formula  symmetry  system  theory  remark  result
periclase (MgO)  -  F$_{O}$–V$_{O}$ center, in the energetically most favorable arrangement on its migration route  r²SCAN  a rival form or path lies close; a doubtful electronic state; not checked against measurements  lowest of the three principal elastic dipole components, charge +1, Fermi level pinned to the VBM (positive = lattice dilation) 4.2 eV; intermediate principal value of the elastic dipole tensor (positive = expansive) for charge state +1, Fermi level at the VBM 4.5 eV; most positive principal value of the elastic dipole tensor for charge state +1, Fermi level pinned at the VBM (positive for an expansive defect) 4.9 eV
gas-phase reaction Al(N(CH3)2)2(CH3O) → AlH(N(CH3)2)2 + HCHO  -  -  rev-vdW-DF2//PBE0-D3(BJ)  not checked against measurements  heat of reaction, ΔH, at 298 K 194.4 kJ/mol
F⁺ fragment ion production via e⁻ + SnF(NH$_{2}$)$_{3}$ → Sn(NH$_{2}$)$_{3}$ + F⁺ + 2e⁻ in the gas phase  -  -  r²SCAN-D4//ωB97X-D3(BJ)  not checked against measurements  E$_{th}$ (thermochemical, 0 K) 22.38 eV
dissociation of SiH$_{3}$OC(CH$_{3}$)(CHC(CH$_{3}$)(O))* into acac* and SiH$_{3}$* on Si-terminated CoSi$_{2}$(111)  -  acac: acetylacetonate  harmonic transition-state theory on optB88-vdW//rev-vdW-DF2  the same calculation in rev-vdW-DF2 missed its lab check on barriers  base-10 logarithm of the per-site reverse rate constant in s⁻¹ at 300 °C and unit coverages 2.2; log10 of the reactive sticking coefficient at 300 °C -0.6
reaction NbF$_{5}$(AsH$_{3}$)(g) + e⁻ → NbF$_{5}$⁺(g) + AsH$_{3}$(g) + 2e⁻  -  -  r²SCAN-D4//ωB97X-D3(BJ)  not checked against measurements  E$_{th}$ (thermochemical, 0 K) 13.55 eV
H⁻ formation from gaseous SnH$_{2}$(NH$_{2}$) by electron-induced ion-pair dissociation, leaving SnH(NH$_{2}$)⁺  -  -  B2GP-PLYP-D3(BJ)//ωB97X-D3(BJ)  not checked against measurements  E$_{th}$ (thermochemical, 0 K) 9.35 eV
amorphous InGaZnO$_{4}$ with a surface OH concentration of 6.9 per nm²  -  reaction O-AlEt2* + H2O → O-AlEt(OH)* + C2H6 (co-reactant's ligand exchange; following O-H* + AlEt3 → O-AlEt2* + C2H6; the grafted Al is bonded to one O and one OH of the surface), 1.16 nm² slab cell  HSE06-D3(BJ)//r²SCAN+rVV10  r2SCAN+rVV10 missed its lab check on barriers; one patch of a glass that a learned potential made; the reference surface relaxed to a lower form  barrier height referenced to the adsorbed state 0.83 eV; transition state energy with respect to the isolated reactants 0.13 eV; reverse barrier height with respect to the products in their adsorbed state 0.96 eV
amorphous In-Ga-Zn oxide (In:Ga:Zn = 1:3:6)  -  O atom (neighbours Ga at 1.88 Å (which has 4 O), Ga at 1.89 Å (4 O), Ga at 2.30 Å (4 O); 5.26 Å from the defect) at an O vacancy holding one H (charge 0; as H on metal; the missing O was bonded to 1 Ga and 3 Zn; nearest metals Zn at 1.5 Å, Ga at 2.1 Å, Zn at 2.6 Å, Zn at 3.1 Å and Ga at 3.2 Å)  HSE06 on r²SCAN geometries  not checked against measurements; a learned potential made the glass; this form is never the stable one in HSE06  isotropic component of the ¹⁷O hyperfine tensor -74.0 MHz; principal value of A(¹⁷O) with the smallest magnitude -58.0 MHz; ¹⁷O HFC tensor principal value of intermediate magnitude -58.0 MHz; largest-magnitude principal component of the oxygen-17 hyperfine interaction -107 MHz
reaction SiHCH3* → CH3* + SiH* on Si/Ti-terminated C54-TiSi2(131) (axes a < b < c)  -  -  rev-vdW-DF2  this method missed its lab check  E$_{a}$ from the adsorbed reactant 0.75 eV
oxygen vacancy in amorphous indium–gallium–zinc oxide (In:Ga:Zn atomic ratio 1:1:2)  -  162-atom supercell, sample 5  HSE06 (relaxed in HSE06) + transition-state theory with r²SCAN prefactors  a learned potential made the glass; not checked against measurements  log10 D$_{eff}$ [cm²/s] (T = 100 °C, E$_{F}$ = CBM, trapping at q = 0) -22.6; log10 D$_{eff}$ [cm²/s] (T = 200 °C, E$_{F}$ = CBM, trapping at q = 0) -17.8; log10 D$_{eff}$ [cm²/s] (T = 300 °C, E$_{F}$ = CBM, trapping at q = 0) -14.6; log10 D$_{eff}$ [cm²/s] (T = 400 °C, E$_{F}$ = CBM, trapping at q = 0) -12.4
sinoite (Si$_{2}$N$_{2}$O)  -  B$_{Si}$–V$_{O}$ center, charge 0, spin 1/2, about C1 symmetry, nucleus: N with 3 Si at 1.71 to 1.74 Å, 1.74 Å from the atom with the most spin  HSE  -  p-projected spin magnetization within the atom's PAW sphere 0.040 electrons
CH$_{3}$C(CH$_{2}$)CH$_{3}$ on the mixed aluminum/nickel-terminated NiAl (110) surface  -  -  rev-vdW-DF2  this method missed its lab check on binding energies  ΔG$_{ads}$ (harmonic approximation, 200 °C, 10 Pa) 0.65 eV; ΔG$_{ads}$ (harmonic approximation, 300 °C, 10 Pa) 0.88 eV; ΔG$_{ads}$ (harmonic approximation, 400 °C, 10 Pa) 1.10 eV
wurtzite ZnO  P63mc  As on O's site, neutral, 1 unpaired electron, 1e20 defects/cm³  PBEsol (partly with r²SCAN force constants) + T-matrix and Boltzmann transport  the same calculation in r2SCAN missed its lab check; leaves out scattering by the defect's spin or reorientation; sensitive to a small gap between the defect's levels  ⟨τ$_{ph}$-def⁻¹⟩ at 1.5 THz (IFC perturbation only) 41 ns⁻¹; ⟨τ$_{ph}$-def⁻¹⟩ at 2 THz (IFC perturbation only) 160 ns⁻¹; ⟨τ$_{ph}$-def⁻¹⟩ at 3 THz (IFC perturbation only) 68 ns⁻¹; ⟨τ$_{ph}$-def⁻¹⟩ at 4 THz (IFC perturbation only) 61 ns⁻¹
the reaction SiBr2Cl* → SiBrCl* + Br* on Si-terminated TiSi(210) (axes b < c < a)  -  -  harmonic transition-state theory on RPBE//rev-vdW-DF2  -  base-10 logarithm of the forward reaction rate constant in s⁻¹ at 200 °C 11.8; base-10 logarithm of the forward reaction rate constant in s⁻¹ at 300 °C 11.9; base-10 logarithm of the forward reaction rate constant in s⁻¹ at 400 °C 12.1; base-10 logarithm of the per-site reverse rate constant in s⁻¹ at 300 °C and unit coverages 11.2
Nb$_{2}$N  P$\bar{3}$1m  H trapped at a vacancy of Nb, H coordination: 3 Nb + 1 N, incl. E$_{f}$ of the Nb vacancy, μ_H from H$_{2}$(g), μ_Nb from elemental Nb  RPBE on rescaled r²SCAN geometries  not checked against measurements  energy of solution ΔE$_{sol}$ (ZPE not included) 2.39 eV; zero-point-corrected dissolution energy (zero-point term from r²SCAN) 2.45 eV
B2 ScRu  Pm$\bar{3}$m  -  r²SCAN + spin-orbit coupling  not checked against measurements  product of bulk resistivity and electron mean free path, ρ₀λ, for constant mean free path 6.62 ×10⁻¹⁶ Ω m²